First-principles data

formula	space group	system	functional	volume change [%]
Sc4YAl2N7	R3m	at 4 GPa	PBE	-1.908
tetragonal KSbF6	P42/mcm	P = 5 GPa	PBEsol	-14.06
ZnSc2SiO6	I4/m	P = 4 GPa	LDA	-1.890
CrFeCuGa	P4mm	P = 12 GPa	PBE	-8.373